{"formula": "orthorhombic TlZr3S", "sg": "Cmcm, #63", "xc": "DFT-r2SCAN", "theoretical Eg [eV]": 0.00}